Computed values

When NaSbF6 (space group Fm-3m, cubic) is calculated with r2SCAN, the density is 2.97 g/cc and the formation energy with respect to competing phases is 5 meV atom⁻¹.

When KCoO2 (space group I-42d) is calculated with r2SCAN+U, the density is 3.65 g/cc and the formation energy with respect to competing phases is 18 meV atom⁻¹. As measured, KCoO2 (tetragonal, P4/nmm) has a density of 3.65 g/cm³ (powder, directly measured, not X-ray density).

When TiTa3Cu2 (space group P4mm, tetragonal) is calculated with r2SCAN, the density is 12.62 g/cc, the E_coh is 6.04 eV/atom and the D(EF) is 0.805 per eV per atom.

When Gd2ZrC2Cl (space group P-3m1) is calculated with r2SCAN, the density is 7.37 g/cc, the formation energy with respect to competing phases is 40 meV atom⁻¹, the E_coh is 6.19 eV/atom and the D(EF) is 0.20 per eV per atom.